{"formula": "Ti3Tc2Ag", "sg": "P4/mmm", "xc": "r2SCAN+rVV10", "net magnetic moment μ [μB per atom]": 0.00}
{"formula": "magnesium metaniobate (MgNb₂O₆)", "sg": "C2/m", "xc": "r²SCAN", "net magnetic moment μ [μB per atom]": 0.00}
{"formula": "Si2S", "sg": "Cmcm", "xc": "r2SCAN+D4", "net magnetic moment μ [μB per atom]": 0.00}
{"formula": "ordered ZnSe₀.₂₅S₀.₇₅", "sg": "P-43m", "xc": "r²SCAN", "net magnetic moment μ [μB per atom]": 0.00}
{"formula": "K2Pt3SnSe6", "sg": "P-3m1", "xc": "r2SCAN+rVV10", "net magnetic moment μ [μB per atom]": 0.00}
{"formula": "VMo2O6", "sg": "P42/mnm", "xc": "HSE06", "net magnetic moment μ [μB per atom]": 0.00}
{"formula": "Pm₂InTe", "sg": "Cmcm", "xc": "r²SCAN", "remark": "4f moments left out", "net magnetic moment μ [μB per atom]": 0.00}
{"formula": "Al₇AsTe₁₆O₄₄", "sg": "P1", "xc": "r2SCANh", "net magnetic moment μ [μB per atom]": 0.00}
{"formula": "AgCdSb", "sg": "F-43m", "xc": "r²SCAN", "net magnetic moment μ [μB per atom]": 0.00}
{"formula": "CaV(PO₄)₂", "sg": "C2/m", "xc": "r2SCAN+U", "net magnetic moment μ [μB per atom]": 0.00}
{"formula": "CaNdIn", "sg": "P63/mmc", "xc": "r²SCAN", "remark": "4f moments left out", "net magnetic moment μ [μB per atom]": 0.00}
{"formula": "Sr₁₆HgZn₇P₁₆", "sg": "P1", "xc": "HSEsol", "net magnetic moment μ [μB per atom]": 0.00}
{"formula": "Ac₄Ir₆O₁₉", "sg": "I23", "xc": "r²SCAN", "net magnetic moment μ [μB per atom]": 0.00}
{"formula": "diantimony triselenide (Sb₂Se₃)", "sg": "P-3m1", "xc": "r2SCAN+rVV10", "net magnetic moment μ [μB per atom]": 0.00}
{"formula": "LaY₇O₁₂", "sg": "C2/c", "xc": "r²SCAN", "net magnetic moment μ [μB per atom]": 0.00}
{"formula": "PtTe2", "sg": "P-3m1", "xc": "vdW-DF-cx", "net magnetic moment μ [μB per atom]": 0.00}
{"formula": "Pr3Ni6Si2", "sg": "Im-3m", "xc": "GGA-PBEsol", "remark": "4f moments left out", "net magnetic moment μ [μB per atom]": 0.00}
{"formula": "Ti6ZnGa", "sg": "P-6m2", "xc": "r²SCAN", "remark": "the magnetic order is undecided", "net magnetic moment μ [μB per atom]": 0.10}
{"formula": "Sn₂Te₃", "sg": "R-3m", "xc": "vdW-DF3-opt2", "net magnetic moment μ [μB per atom]": 0.00}
{"formula": "Ag2ZnSiTe4", "sg": "I-42m", "xc": "r2SCAN+rVV10", "net magnetic moment μ [μB per atom]": 0.00}
{"formula": "Nb₄WSi₃", "sg": "I4/mcm", "xc": "r²SCAN", "net magnetic moment μ [μB per atom]": 0.00}
{"formula": "ZrTiC", "sg": "R3m", "xc": "r²SCAN", "net magnetic moment μ [μB per atom]": 0.00}
{"formula": "elpasolite-type (NH₄)₂NaGaF₆", "xc": "r2SCAN+rVV10", "net magnetic moment μ [μB per atom]": 0.00}
{"formula": "cubic Rb₂KFeF₆", "xc": "r2SCAN+U", "remark": "the magnetic order is undecided", "net magnetic moment μ [μB per atom]": 0.50}
{"formula": "MoCrBe₄", "sg": "P-3m1", "xc": "r²SCAN", "net magnetic moment μ [μB per atom]": 0.00}
{"formula": "Zr₃MoN₆", "sg": "Cmc2₁", "xc": "r²SCAN", "net magnetic moment μ [μB per atom]": 0.00}
{"formula": "Sc₂NiAl₈", "sg": "P4/mmm", "xc": "MS2", "net magnetic moment μ [μB per atom]": 0.00}
{"formula": "In₂SnS₄", "sg": "C2/m", "xc": "r²SCAN", "net magnetic moment μ [μB per atom]": 0.00}
{"formula": "Ag2CuSbTe4", "sg": "I-4", "xc": "r²SCAN", "net magnetic moment μ [μB per atom]": 0.00}
{"formula": "Sr15PbCo8Nb8O48", "sg": "F-43m", "xc": "r2SCAN+U", "net magnetic moment μ [μB per atom]": 0.00}
{"formula": "MoPt2-type WPt₂", "xc": "r²SCAN", "net magnetic moment μ [μB per atom]": 0.00}
{"formula": "NdMgCu₄", "sg": "F-43m", "xc": "r²SCAN", "remark": "4f moments left out", "net magnetic moment μ [μB per atom]": 0.00}